Computed values

* TiSiC2 [P3m1]: r²SCAN hole effective mass (harmonic mean over directions) 0.668 mₑ
* HfZrSeS3O2, 2D form, in-plane strain: +2%, biaxial: GGA-PBEsol hole effective mass (harmonic mean over directions) 0.399 mₑ, E(ε) − E(0) 7.002 meV atom⁻¹, average in-plane stress σ2D (+ tensile, − compressive) 2.486 N/m
* Ba2SnTiO6 [Fm-3m], -3% uniaxial strain along [110]: GGA-PBEsol (remark: doubtful) hole effective mass (harmonic mean over directions) 1.047 mₑ
* Zr3Si5C8 [P3m1, trigonal], +1% [0001] uniaxial strain: RPBE hole effective mass (harmonic mean over directions) 0.371 mₑ
* LaLuO3 [P63/mmc]: GGA-PBEsol hole effective mass (harmonic mean over directions) 2.563 mₑ, Voigt–Reuss–Hill shear modulus 60.21 GPa, Young's modulus E in the Hill approximation 158.0 GPa, C11 231.6 GPa, C12 125.2 GPa
* Ge3Si3N8 [Cc, monoclinic], under biaxial strain of +1.5% in the (001) plane: r²SCAN (remark: doubtful) hole effective mass (harmonic mean over directions) 1.428 mₑ
* zinc-blende ZnS [F-43m, cubic], under biaxial strain of +0.8% in the (001) plane: GGA-PBEsol hole effective mass (harmonic mean over directions) 0.353 mₑ, E(ε) − E(0) 0.606 meV atom⁻¹, avg. in-plane stress (+ = tension) 0.732 GPa; vs experiment: unstrained ZnS (zincblende, F-43m): hole mass = 0.59 m_e (300 K)
* InGaO3 [R32], -1.2% biaxial strain in the (0001) plane: RPBE (remark: doubtful) hole effective mass (harmonic mean over directions) 2.371 mₑ